Calculated properties

According to DFT-r2SCAN, Sr2Fe3As4 (P2/c) (remark: the magnetic order is undecided) has a magnetic moment per atom of 0.00 μ_B/atom.

According to DD-RSH-CAM with spin-orbit coupling, K4HgAs2 (R-3m) has a calculated smallest vertical gap relative to the band gap Eg, both from DD-RSH-CAM of 0.00 eV.